When a C–Mg defect pair (CN–MgAl) in AlN (aluminum nitride) (charge +1, spin 1/2, about C1 symmetry, nucleus: Al with 4 N at 1.87 to 1.96 Å, 2.91 Å from the atom with the most spin) is calculated with HSE06 (remark: this charge is never the stable one), the quadrupole coupling constant CQ(²⁷Al) is 8.57 MHz, the nuclear quadrupole coupling asymmetry η is 0.36, the integrated spin magnetization in the atom's Voronoi volume is 0.017 electrons, the integrated s spin density inside the atomic PAW sphere is 0.004 electrons, the p-projected spin magnetization within the atom's PAW sphere is 0.008 electrons and the integrated d spin density inside the atomic PAW sphere is 0.002 electrons.
We ran PBEsol on HSE06 geometries on a N–Zn defect pair (NO–ZnAl) in sapphire (aluminum oxide) (charge -1, spin 1/2, about C1 symmetry, nucleus: Al with 5 O at 1.87 to 1.98 Å and 1 N at 1.88 Å, 1.88 Å from the atom with the most spin) and found that its quadrupole coupling constant CQ(²⁷Al) is -6.32 MHz and its integrated spin magnetization in the atom's Voronoi volume is 0.003 electrons.